First-principles data

| compound | symmetry | system | functional | remark | result |
|---|---|---|---|---|---|
| MgTaRuIr | F4̄3m | neutral Ta-on-Ru antisite defect (Ta_Ru), 32-atom host supercell | r²SCAN+D3(BJ) | doubtful: the moment doesn't fit the electron count, so bands are partly filled on this k-mesh | net spin magnetic moment per cell 2.333 Bohr magnetons; largest local magnetic moment (spin contribution) 1.067 Bohr magnetons |
| Ba₄Cu₃O₆Se | Im3̄m | neutral Se-on-Cu antisite defect (Se_Cu), 28-atom host supercell, chemical potentials taken from the elemental phases | r2SCAN meta-GGA | - | formation energy 1.07 eV |
| ScCuSnS₃ | P2₁/m | Zn at the Cu position (Zn_Cu), sublattice concentration 1/6 | WC | - | computed largest gap near E_F 0.872 eV; computed E_LUMO − E_HOMO 0.000 eV |
| RbMoTeO₆ | P312 | (112̄0) face, thickness t = 10.7 Å | HSE06 hybrid DFT | - | computed lowest direct band-gap energy E_dir 3.811 eV |
| SrAg6Zn6 | C2/m | - | rev-vdW-DF2 | - | D(E) averaged from about 0.4 eV below to about 0.4 eV above E_F 0.328 states/eV per atom |
| YScInN3 | P4/nmm | - | sX-LDA | - | computed band gap E_g 1.43 eV |
| Cd₃Hg₂S₃Se₂ | C2 | - | HSE06 hybrid DFT | - | computed largest gap near E_F 1.146 eV; computed E_LUMO − E_HOMO 1.146 eV |
| Al₂Si₂P₃Br₃ | P31m | - | PET-OMAD-S+D3(BJ) (machine-learned potential) | - | elastic tensor component C44 16.82 GPa; Poisson's ratio (Voigt–Reuss–Hill average) 0.146 |
| AgNb₃O₈ | Cm | P at the O position (P_O) (site 7 of 8), sublattice concentration 1/24 | DFT (PBEsol) | - | substitution energy E_sub 5.79 eV |
| LaIr6Sn4 | P-6m2 | - | DFT (PBEsol) | - | D(E) averaged from about 0.4 eV below to about 0.4 eV above E_F 0.473 states/eV per atom |
| LaZnSi | P6̄m2 | Au at the Zn position (Au_Zn), sublattice concentration 1/8 | DFT (PBEsol) | - | substitution energy E_sub -0.56 eV |
| In3GaAs3Sb | R3m | neutral Ga vacancy, 32-atom cell | HSE06 hybrid DFT | - | computed E_LUMO − E_HOMO 0.000 eV |
| Co₂AlSi | P4/mmm | - | DFT (PBEsol) | - | lowest zone-centre optic mode frequency (negative when imaginary) 165.8 1/cm |
| HfTi₂Sb | Cmcm | (001) face, thickness t = 7.8 Å | DFT (PBEsol) | - | specific surface energy 1.95 J/m² |
| BaGeAs | P6̄m2 | - | r2SCAN meta-GGA | - | computed band gap E_g 0.00 eV |
| Ag3PSe4 | Pmn21 | S substituting for Se (site 1 of 3), 1 in 16 | r²SCAN+rVV10 | doubtful: it includes the strain energy of another functional's geometry | substitution energy E_sub -0.31 eV |
| Ti3Ir2CuGaAl2 | Amm2 | neutral Ti-on-Ir antisite, 27-atom cell | r²SCAN+SOC | - | D(E) averaged from about 0.4 eV below to about 0.4 eV above E_F 0.535 states/eV per atom |
| La₂AsSe | P4/mmm | - | PET-MAD-S 1.6 (machine-learned potential) | - | volume 28.9 Å3/atom |
| Cs₂WBr₆ | Fm3̄m | (111) face, thickness t = 12.2 Å | LDA+SOC | - | E_vac − E_F 4.35 eV |
| In4GaB2As7 | Imm2 | neutral As vacancy (next to 4 In), 28-atom cell, from the pure elements | HSE06 hybrid DFT | doubtful: it includes the strain energy of another functional's geometry | formation energy 2.07 eV |
| SrCo₂Ga₃ | Cmcm | neutral Co self-interstitial (Coᵢ), 24-atom host supercell, chemical potentials taken from the elemental phases | mBEEF | doubtful: it includes the strain energy of another functional's geometry | formation energy 1.99 eV |
| In₆As₅Sb | P4̄m2 | - | HSE06 hybrid DFT | - | E_f -0.33 eV per atom |
| Zr₃GeO₈ | I4̄2m | W at the Ge position (W_Ge), sublattice concentration 1/4 | r2SCAN meta-GGA | doubtful | largest local magnetic moment (spin contribution) 0.984 Bohr magnetons |
| PuH2 | Fm-3m | Zr substituting for Pu, 1 in 8 | DFT (PBEsol) | not the ground state | D(E) averaged from about 0.4 eV below to about 0.4 eV above E_F 1.488 states/eV per atom; spin polarization around the Fermi energy 85.61 %; net spin magnetic moment per cell 37.88 Bohr magnetons; largest local magnetic moment (spin contribution) 4.305 Bohr magnetons |